First-principles data

Crystal & System & Method & Remark & Band shift due to the defect at cation plane 1, relative to E$_{F}$ [eV] & Band shift due to the defect at cation plane 2, relative to E$_{F}$ [eV] & Band shift due to the defect at cation plane 3, relative to E$_{F}$ [eV] & Band shift due to the defect at cation plane 4, relative to E$_{F}$ [eV] & Band shift due to the defect at cation plane 5, relative to E$_{F}$ [eV] & Band shift due to the defect at cation plane 6, relative to E$_{F}$ [eV] \\
\hline
a shorted capacitor of polar (Pca21) Hf0.5Zr0.5O2 (001) between Mo(110) electrodes & 8 cation planes thick, ordered alloy, bcc Mo strained to fit the film, abrupt single-domain model, polarization counted from cubic fluorite, polarized from bottom to top, with one added H atom in the top electrode, one per 79 Å², neutral cell, planes counted from the interface that the polarization points away from & r²SCAN+rVV10 & not checked against measurements & 0.00 & 0.00 & 0.01 & 0.01 & 0.01 & 0.00 \\
a shorted capacitor of polar (Pca21) Hf0.5Zr0.5O2 (111) between Ir(111) electrodes & 6 cation planes thick, ordered alloy, fcc Ir strained to fit the film, abrupt single-domain model, polarization counted from cubic fluorite, polarized from bottom to top, with one O vacancy just above cation plane 5 from the bottom (by its place in the cubic fluorite), on a site that is threefold in the bulk, one per 45 Å², neutral cell, planes counted from the interface that the polarization points away from & r²SCAN+rVV10 & not checked against measurements; the vacancy moved to another sort of site, and these values are for that one & -0.01 & -0.01 & -0.02 & -0.03 & -0.09 & 0.01 \\